crystal	space group	functional	specific surface energy [J m⁻²]
MnCo$_{2}$Ga$_{3}$(103) surface	P4/mmm, no. 123	r2SCAN	1.35